Calculated properties

We ran SCAN on AuAgS<sub>4</sub> (space group P2/c) and found that its electron effective mass is 0.33 m0.
We ran hybrid DFT (HSE06) on Mg<sub>2</sub>ZrPbO<sub>6</sub> (space group R3) ((0001)-plane biaxial strain: +3%) and found that its electron effective mass is 0.53 m0.
We ran DFT (r2SCAN) on Tl<sub>2</sub>SCl<sub>4</sub>Br<sub>2</sub> (space group I4/mmm) and found that its electron effective mass is 0.49 m0.
We ran DFT (r2SCAN) on CuAgCdSiSe<sub>2</sub>Te<sub>2</sub> (space group Ama2) and found that its electron effective mass is 0.10 m0.
When KInCl3 (space group R3) is calculated with WC, the electron effective mass is 0.53 m0.
We ran DFT (r2SCAN) on NaInHfF<sub>6</sub> (space group P312) and found that its electron effective mass is 0.73 m0.
We ran mTASK on CuPN<sub>2</sub> (space group I-42d) (uniaxial strain ∥ [001]: -2.4%) and found that its electron effective mass is 0.37 m0.
When HfTi<sub>2</sub>SiO<sub>8</sub> (space group Immm) is calculated with DFT (PBEsol), the electron effective mass is 1.13 m0.
We ran DFT (PBEsol) on CaAg2GeS3Se (space group P21) (on the lattice of SrAg2GeS3Se) (remark: doubtful: the gap is so narrow that the bands may be inverted) and found that its electron effective mass is 0.44 m0.
We ran DFT (r2SCAN) on YBiO<sub>4</sub> (space group I4<sub>1</sub>/amd) ((001)-plane biaxial strain: -2.4%) and found that its electron effective mass is 0.30 m0.
We ran DFT (r2SCAN) on Al<sub>4</sub>BSb<sub>5</sub> (space group I-4m2) and found that its electron effective mass is 0.16 m0.
When Si<sub>2</sub>CN<sub>4</sub> (space group Aea2) (uniaxial strain ∥ [010]: +0.5%) is calculated with hybrid DFT (HSE06), the electron effective mass is 0.92 m0.
When BaSrHfS<sub>4</sub> (space group Cmmm) is calculated with hybrid DFT (HSE06) (remark: doubtful), the electron effective mass is 0.27 m0.
We ran DFT (r2SCAN) on InGa<sub>6</sub>As<sub>7</sub> (space group R3m) and found that its electron effective mass is 0.04 m0.
We ran rVV10 on C4H10F4GeS2 (space group P21/c) (remark: doubtful) and found that its electron effective mass is 4.24 m0.
We ran r2SCAN+rVV10 on Li<sub>2</sub>ReCl<sub>6</sub> (space group P-31m) (remark: not the ground state; doubtful) and found that its electron effective mass is 3.07 m0.
When BeO<sub>2</sub> (beryllium peroxide) (space group Pa-3) is calculated with hybrid DFT (HSE06), the electron effective mass is 1.42 m0.
When wurtzite ZnTe (space group P63mc) (+1.5% biaxial strain in the (11-20) plane) is calculated with DFT (PBEsol), the electron effective mass is 0.08 m0. In the lab, unstrained ZnTe (F-43m) shows an electron mass of 0.12 m_e (weighted average over directions).
We ran DFT (PBEsol) on Au<sub>2</sub>ScAsSe<sub>4</sub> (space group I-4) and found that its electron effective mass is 0.36 m0.
When GeTeF<sub>6</sub> (space group R-3) (at 10 GPa) is calculated with DFT (PBEsol), the electron effective mass is 0.90 m0.
When RbKNaSb (space group P-6m2) is calculated with DFT (PBEsol), the electron effective mass is 0.11 m0.
We ran DFT (PBEsol) on CsRb<sub>3</sub>Pd<sub>2</sub>H<sub>8</sub> (space group P-4) (at 4 GPa) and found that its electron effective mass is 1.10 m0.
When Tl2VSCl5 (space group I4mm) is calculated with DFT (PBEsol), the electron effective mass is 1.39 m0.
We ran DFT (r2SCAN) on face-centered cubic argon (at 4.5 GPa) and found that its electron effective mass is 0.48 m0. Measurements on Ar (solid, Fm-3m) at ambient pressure find an electron mass of 0.45 m_e (from Wannier series of methyl iodide impurity, impurity absorption spectra).